Computed values

hexagonal MnFeIn2O6 [P-6m2] by r2SCAN+U => density 6.18 g/cm³, energy above competing phases 11 meV/atom
triclinic Tl2MoO6 [P-1] by DFT (r2SCAN) => density 8.38 g/cm³, energy above competing phases -9 meV/atom, cohesive energy 4.35 eV/atom